We ran r2SCAN on HSE06 geometries on the Pd_Al defect in w-AlN (charge -2, spin 1/2, about Cs symmetry, nucleus: Al with 4 N at 1.82 to 1.92 Å, 3.09 Å from the atom with the most spin) and found that its quadrupole coupling eQVzz/h of ²⁷Al is -6.57 MHz and its net spin on the atom (in its Voronoi cell) is 0.003 electrons.